{"formula": "Si (silicon)", "case": "substitutional gallium neighboring an interstitial sodium atom, charge 0, atom: Na with 1 Ga at 2.50 Å and 9 Si at 2.53 to 2.79 Å, part of the defect", "xc": "r²SCAN ΔSCF", "remark": "such values missed their lab check, which had only other elements; one k-point can split like atoms by about 0.3 eV", "Na 1s binding energy minus that of interstitial sodium in charge state +1 [eV]": -0.51, "initial-state Na 1s binding-energy shift with respect to the Na interstitial with charge +1 [eV]": -0.53, "final-state contribution to the Na 1s core-level shift relative to interstitial Na in charge state +1 [eV]": 0.02}